Task: estimate the harmonic transition-state theory on optB88-vdW//rev-vdW-DF2 result for CH3C(CH)(CH3)NH2* dissociation to CH3C(C)(CH3)NH2* + H* at the (111) surface of iridium (remark: the same calculation in rev-vdW-DF2 missed its lab check on barriers).
Answer: lg(k_fwd/s⁻¹) at 200 °C 8.7, lg(k_fwd/s⁻¹) at 300 °C 9.5, lg(k_fwd/s⁻¹) at 400 °C 10.1 and common logarithm of the rate constant of the back reaction in s⁻¹ per site, at 300 °C and unit coverages 7.5

Q: What does rev-vdW-DF2 give for NO overlayer on RhAl(110) with both Al and Rh exposed (cell cross-section 1.01 nm^2)?
A: The work function Φ at 7.9 nm⁻² is 5.50 eV, the layer-averaged Bader charge of the adsorbates at a surface density of 7.9 nm⁻² is -0.88 e, the work function Φ at 11.9 nm⁻² is 5.83 eV, the layer-averaged Bader charge of the adsorbates at a surface density of 11.9 nm⁻² is -0.50 e, the work function Φ at 13.8 nm⁻² is 6.39 eV and the layer-averaged Bader charge of the adsorbates at a surface density of 13.8 nm⁻² is -0.54 e.

Q: What does DD-r²SCAN give for Mn on La's site in hexagonal La2O3 in P-3m1 (net spin 4 μB at charge 0 and 5 μB at charge -1)?
A: The charge-state transition level (0/−) referenced to the VBM is 2.60 eV and the charge-state transition level (0/−) under the CBM is 3.44 eV.

Task: estimate the DFT-r2SCAN result for layered hexagonal Ga0.75Sc0.25N doped with 2.08 cat% Gd, held flat (stress-free, Ga35Sc12GdN48 SQS supercell, one configuration) (remark: not checked against measurements).
Answer: a lattice parameter 3.434 Å and c-axis lattice constant 4.605 Å

Task: estimate the r²SCAN+rVV10 result for the reaction [C4H9S]* + AlEt3 → Et* + [C4H9S]AlEt2 (AlEt3 = triethylaluminium) at a full inhibitor layer of butanethiol (bound by BuSH → C4H9S* + ½ H2; 5.9 per nm²), less one molecule per cell, on bare Mo(110) slab (simulation cell cross-section 1.54 nm²) (remark: not checked against measurements; a higher saddle may lie on the way; from a constrained structure, not a true saddle; the top may be a constrained point on the way into the layer).
Answer: transition-state energy relative to the separated reactants 1.51 eV

Task: estimate the LAK on r²SCAN geometries result for an In atom (neighbours O at 2.07, 2.11 and 2.18 Å; H at 1.70 Å; nearest metal Ga at 3.32 Å; 1.7 Å from the defect) at interstitial H (charge -1; as H on metal; nearest metals In at 1.7 Å, Zn at 2.5 Å, Ga at 2.7 Å, Ga at 2.7 Å and Ga at 3.6 Å) in amorphous InGaZnO4 quenched at 3 K/ps (remark: such values missed their lab check, which had only other elements; a learned potential made the glass; usually not the lowest form at this charge; includes a lasting rearrangement of the glass).
Answer: QCC C_Q for In-115 -459 MHz and electric-field-gradient (EFG) asymmetry η 0.34

Task: estimate the r²SCAN+SOC + Boltzmann transport with a constant relaxation time result for Ga2Ni4La3 in C2/m (r2SCAN-optimized geometry with lattice parameters b < c < a) (remark: the same calculation in r2SCAN missed its lab check on Hall coefficients for a constant mean free path).
Answer: ordinary R_H at 295 K (low-field limit, directional average, negative if electron-like) 1.37 ×10⁻¹⁰ m³/C

Task: estimate the LDA on r²SCAN+rVV10 geometries result for the 180° domain wall on (100) in tetragonal PbTiO3 (with a and b clamped to SrTiO3) (remark: not checked against measurements; may not be converged with the cell's length).
Answer: areal energy barrier for rigid domain-wall motion by one step 94.9 mJ/m²

Task: estimate the DFT-r2SCAN result for a Sn-for-W substitution in WSi2 (tungsten disilicide) in I4/mmm.
Answer: net Bader charge of tin 0.50 e, Sn site moment, m(Sn) 0.0 Bohr magnetons, V_rel 11.5 Å^3, closest Sn-Si contact 2.72 Å and closest Sn-W contact 3.20 Å

Q: What does CCSD(T)-corrected RPA+rSE//r²SCAN+rVV10 give for NH3 adsorbed on α-cristobalite SiO2(101) with 4.9 NH2 per nm² (0.61 intact molecules per nm²) (remark: not checked against measurements; the surface is metastable, as it has a lower form)?
A: The adsorbate binding energy E_b (more negative = stronger binding) is -0.36 eV.

Q: What does PBEsol on r²SCAN geometries give for the intrinsic-type stacking fault on the (111) plane of GaP (gallium phosphide) in F-43m (2% in-plane biaxial compression)?
A: The change in electron potential energy across the fault in the direction of the cation face is -0.021 eV.

Q: What does r²SCAN-D4//ωB97X-D3(BJ) give for the gas-phase dissociation Si2H5(NiPr2) → SiH3SiHN(CH(CH3)2)2 + H (parent molecule: (diisopropylamino)disilane) (remark: not checked against measurements)?
A: The D_0 is 3.42 eV.

Q: What does PBE0-D3(BJ)//ωB97X-D3(BJ) give for dissociative electron ionisation of isolated ZrF(OH)2 (products: ZrF(OH), OH⁺, 2 e⁻) (remark: not checked against measurements; a ground state's spin is unsure)?
A: The thermochemical threshold E_th(0 K) is 18.53 eV.

Q: What does r²SCAN+rVV10 give for the reaction C2H4(g) → C2H4* (addition to dangling bonds; one C atom bonds to each site) at neighbouring atoms of two dimers in one row (bare Si and bare Si) on clean silicon (001) surface with a 2×1 reconstruction (periodic surface cell, 2.36 nm²) (remark: not checked against measurements)?
A: The reactant adsorption energy (negative if bound) is -0.85 eV.

Q: What does HSE06 ΔSCF on r²SCAN+rVV10 geometries give for a C atom (bonded to 2 H and 2 C; one of 2 alike) of gaseous bis(ethylcyclopentadienyl)ruthenium (Ru(EtCp)2) (isolated molecule) (remark: its lab check passed, but lacked some of these elements)?
A: The C 1s core ionization energy (vacuum-level reference, calibrated using one measured peak) is 290.46 eV and the XPS chemical shift of C 1s vs. C bonded to 4 H in CH4(g) is -0.38 eV.

Task: estimate the transition-state theory on optB88-vdW//r²SCAN+rVV10 result for the reaction Mo(cht)(CO)3 → C10H7MoO3* + H* (by C-H scission; Mo(cht)(CO)3 = tricarbonyl(cycloheptatriene)molybdenum) on bare Pt(111) slab (1.07 nm² supercell, gas pressure 10 Pa) (remark: r2SCAN+rVV10 missed its lab check on sticking probabilities; a lower, reacted state exists; assumes that the H is carried off; crowded by its periodic images; its electronic state is in doubt; the adsorbed molecule has a nearly broken bond).
Answer: log10(net TOF / s⁻¹) at 150 °C, without competing reactions 0.4, log10(net TOF / s⁻¹) at 250 °C, without competing reactions 3.0, log10(net TOF / s⁻¹) at 350 °C, without competing reactions 4.0 and log10(net TOF / s⁻¹) at 450 °C, without competing reactions 4.1

Q: What does DFT-r2SCAN give for interstitial molecular O2 in amorphous In2O3 (site beside a cavity, triplet O2 when q = 0, no metal–O bond at either end, n-type limit with E_F at the CBM, vs. O2 gas) (remark: a learned potential made the glass; not checked against measurements, and a related check on crystals missed; without dispersion; one site in one model; in a larger cell the conduction band may take its electrons; includes a lasting rearrangement of the glass)?
A: The formation energy in charge state -2 is 1.11 eV.

Q: What does ωB97M-V//r²SCAN+rVV10 give for the reaction HfCp(OMe)3 → Hf(C5H5)(OMe)2* + OMe* (with one of the surface's OH pulled off it and onto the Hf; HfCp(OMe)3 = (cyclopentadienyl)trimethoxohafnium) on m-ZrO2(-111) hydroxylated with 4.5 bridging OH nm⁻² (simulation cell cross-section 1.33 nm²) (remark: r2SCAN+rVV10 missed its lab check on barriers; includes a rearrangement of the surface)?
A: The activation energy E_a referenced to the adsorbed state is 1.20 eV.

Task: estimate the scalar-relativistic PBE0 result for a two-atom system of uncharged Ne and As in free space (zero of energy at infinitely separated atoms, lowest electronic state obtained) (remark: not checked against measurements).
Answer: interatomic potential energy U(r) at r = 2.8 Å 0.132 eV, interatomic potential energy U(r) at r = 3 Å 0.064 eV and interatomic potential energy U(r) at r = 3.25 Å 0.023 eV

Task: estimate the PBE0-D3(BJ)//ωB97X-D3(BJ) result for the electron-induced loss of a singly charged oxygen cation from gas-phase FeOBr leaving neutral FeBr and 2 free electrons (remark: not checked against measurements; a ground state's spin is unsure).
Answer: thermochemical threshold E_th(0 K) 18.29 eV

Q: What does DFT-PBEsol give for the (012) twin boundary in C54 TiSi2 (with a the shortest axis and c the longest) (remark: not checked against measurements)?
A: The W_sep is 3.20 J/m².

Task: estimate the ωB97X-D3(BJ) result for the gas-phase reaction Al(CH3CH(CH3)O)(CH3)2 + SiH3OSiOSiH3 → Al(Si(CH3)(OSiH3)2)(CH3CH(CH3)O)(CH3) (second reactant: a molecular model of a twofold Si, which is a silylene; surface modeled: silica) (remark: the new group bends back onto the metal, which a surface may not allow).
Answer: S(products) − S(reactants) at 298 K and 1 bar -207.3 J/(mol K) and zero-point energy correction to the reaction enthalpy 9.9 kJ mol⁻¹

Task: estimate the r²SCAN+rVV10 result for F in place of O at the 180° domain wall on (010) in polar orthorhombic (Pca21) HfO2 (with the tetragonal pattern kept and the polar layers in register, charge +1, defect at (0.25, 0.25, 0.25) of the non-polar parent's cell, 4-fold O site, one defect per 53 Å² of wall) (remark: not checked against measurements; uncorrected for its images' field, which can attract the wall).
Answer: defect–wall interaction energy, with attraction counted as positive 0.505 eV and defect energy offset between the two domains, magnitude 0.001 eV

Task: estimate the HSE06 on r²SCAN geometries result for an In atom (neighbours O at 2.11, 2.23, 2.23, 2.26, 2.29 and 2.33 Å; nearest metal Zn at 3.18 Å; 4.82 Å from the defect) at an O vacancy (charge +1; the missing O was bonded to 2 In and 2 Ga; nearest metals Ga at 1.9 Å, In at 2.0 Å, In at 2.6 Å, Ga at 2.7 Å and Zn at 3.0 Å) in amorphous In-Ga-Zn-O (In:Ga:Zn = 2:3:1) (remark: a learned potential made the glass; this form is never the stable one in HSE06).
Answer: s-orbital spin population in the atom's PAW sphere 0.001 electrons, p-orbital spin population in the atom's PAW sphere 0.000 electrons and n_d↑ − n_d↓ in the atom's PAW sphere 0.000 electrons